First-principles data

We ran r2SCAN on monoclinic Mg2GaPN4 [Pc, #7] and found that its magnetization M is 0.00 Bohr magnetons per atom. When hexagonal NaCd2 [P6/mmm, #191] (wavelength: 633, thickness: 10) is calculated with PBEsol, the lowest plasma energy ħω_p over all polarisations is 6.33 eV, the second-highest principal plasma energy divided by the highest is 0.77, the reflectance at 633 nm is 81 %, the plasmonic quality factor −ε_1/ε_2 at 633 nm is 1.27, the L* is 93 and the CIELAB red–green component is -1. We ran r2SCAN on cubic Mg3HgTe4 [P-43m, #215] and found that its density is 4.76 g/cm³, its decomposition energy (negative if stable) is 9 meV per atom and its atomisation energy per atom is 2.67 eV atom⁻¹. We ran r2SCAN, for the best-conducting or the mean polarisation on Ba2O [P4/nmm] and found that its lowest plasmon energy for the most conductive or the average polarisation is 2.94 eV.